Compound  Symmetry  Case  Functional  Result
Sr$_6$(BP$_4$O$_{16}$)(PO$_4$)  I$\bar{4}$c2  at 300 K  DFT-r2SCAN  lattice thermal conductivity (a) 0.80 W/(m K); lattice thermal conductivity (b) 0.80 W/(m K); lattice thermal conductivity (c) 0.69 W/(m K)
CuInSiS$_4$  I$\bar{4}$  at 600 K  DFT-r2SCAN  frequency below which heat is carried (50%) 36 cm-1; frequency below which heat is carried (90%) 63 cm-1